Calculated properties

DFT-r2SCAN gives NaSb3O4I2 [Amm2] a mass per unit volume of 5.85 g/cc, an E_compound − E_competing phases of 56 meV per atom and a cohesive energy (E_coh) of 3.51 eV/atom.

DFT-r2SCAN predicts that Ba2TeCl2 [P-3m1] has a mass per unit volume of 4.20 g/cc, an E_compound − E_competing phases of 8 meV per atom and a cohesive energy (E_coh) of 4.40 eV/atom.

DFT-r2SCAN predicts that W2Si [Fddd] has a volume per atom of 14.4 Å^3/atom.

DFT-HSE06 predicts that Ca2Ta2O7 [P21] has a calculated direct band gap of 4.94 eV.

DFT-r2SCAN predicts that LiCr3O(PO4)3(100) surface [P21/m] has a vacuum work function of 6.98 eV.

PBEsol+DMFT at 600 K with a fixed double counting predicts that Co4SnSb12 [Im-3] has a minimum of the magnetic-ion character at the VBM and at the CBM (DMFT, 0 if gapless or if the gap is set by a wide band) of 0.00 %.

DFT-r2SCAN gives Zr2ZnIn3 [Cmmm] a volume per atom of 20.9 Å^3/atom.

DFT-r2SCAN predicts that Y12Ni6Pb(111) surface [Im-3] has a vacuum work function of 3.27 eV.

diffusion Monte Carlo on cohesion (with LDA's fixed nodes, against r²SCAN+rVV10) predicts that KLi2YI6 [R3] has a diffusion Monte Carlo correction to the cohesive energy of -0.03 eV/atom.

DFT-r2SCAN gives MoRu4Ga3 [Im-3m] a ΔHf of -0.29 eV/atom.

DFT-r2SCAN gives Ca2NdRuO6 [Pc] (remark: 4f moments left out) a total magnetic moment per atom of 0.00 μB/atom.

r²SCAN+rVV10 predicts that ZnSnF6 [R-3] has a total magnetic moment per atom of 0.00 μB/atom.

r²SCAN+DMFT at 600 K with a fixed double counting predicts that Fe8Al [R-3] (double counting: fixed, bands: r2scan, kelvin: 600) has a minimum of the magnetic-ion character at the VBM and at the CBM (DMFT, 0 if gapless or if the gap is set by a wide band) of 0.00 % and an average long-lived magnetic moment of the Fe atoms from DMFT of 1.68 Bohr magnetons.

DFT-r2SCAN gives the (102) surface of TiFePt2 [I4/mmm] a vacuum work function of 4.10 eV.

DFT-PBEsol gives Th3B2C3 [P2/m] a ΔHf of -0.42 eV/atom.

DFT-r2SCAN gives KGa3 [I-4m2] a mass per unit volume of 4.34 g/cc, an E_compound − E_competing phases of -10 meV per atom and a cohesive energy (E_coh) of 2.57 eV/atom.